DFT results

Zr5Au4Co (space group P4/mmm); r2SCAN; magnetic moment: 0.2 μB/atom
Zr3VS3Se5 (space group P3m1, trigonal); GAM; magnetic moment: 0.1 μB/atom